{"compound": "the reaction CHICO* → CICO* + H* on Ru(0001)", "method": "harmonic transition-state theory on rev-vdW-DF2", "remark": "this method missed its lab check on barriers; probably too high; only an estimate, as no saddle converged; further bonds break past the saddle", "log10 k_fwd (s⁻¹) at 200 °C": -21.7, "log10 k_fwd (s⁻¹) at 300 °C": -15.3, "log10 k_fwd (s⁻¹) at 400 °C": -10.8, "log10 of the reaction probability per gas-surface collision at 300 °C": -5.0}
{"compound": "loss of one H atom from adsorbed CH2CHCCH to the Mo(110) surface, leaving CHCHCCH* and H*", "method": "harmonic transition-state theory on rev-vdW-DF2", "remark": "this method missed its lab check on barriers", "log10 k_fwd (s⁻¹) at 200 °C": 9.1, "log10 k_fwd (s⁻¹) at 300 °C": 9.9, "log10 k_fwd (s⁻¹) at 400 °C": 10.4, "base-10 logarithm of the per-site reverse rate constant in s⁻¹ at 300 °C and unit coverages": 6.0, "log10 of the reaction probability per gas-surface collision at 300 °C": 0.0}